Calculated properties

Within r2SCAN+rVV10, a surface Zn atom (bonded to 3 O, and to O of the adsorbate; 1.4 Å below the adsorbate-free surface's top heavy atom) beside the adsorbed product of the step O-InEt2* + H2O → O-InEt(OH)* + C2H6 (earlier: InEt3 binds at O-H and loses Et as C2H6) on hydroxylated (0001) slab of wurtzite ZnO (bridging OH: 5.6 nm⁻²) (areal coverage of 0.92 per square nanometer) (remark: the slab has an unscreened polarization field; the product may have lower forms) is found to have a shortest Zn–O bond of 1.93 angstrom, a max. Zn-O bond distance of 1.98 angstrom and a Zn–O bond length to the adsorbate of 2.00 angstrom.